Simulation summary

magnesium- and niobium-codoped wurtzite GaN, with 16.7% and 8.33% of cation sites occupied, respectively, stress-free, one quasi-random Ga36Mg8Nb4N48 cell, lowest unconstrained path found for polarization reversal in 48 formula units
functional: r2SCAN+rVV10
V/N_cation at the transition state: 24.01 Å3
transition-state c/a ratio: 1.616
calculated E_gap (at the transition state): 1.63 eV

cubic yttrium oxide, Hᵢ–v_Y complex, charge -2, on the Y site with 6 O at 2.25 to 2.33 Å, atom: Y with 6 O at 2.15 to 2.39 Å, 3.4 Å from the defect
functional: r2SCAN ΔSCF
remark: such values missed their lab check, which had only other elements
yttrium 3d core-electron binding energy minus its value at the same site in the defect-free lattice: -0.90 eV
Y 3d binding energy minus its site-averaged value in the defect-free lattice: -0.82 eV
Y 3d BE shift due to initial-state effects, relative to the same lattice site in the pristine bulk: -0.89 eV
final-state contribution to the Y 3d core-level shift relative to the same site in the perfect crystal: -0.01 eV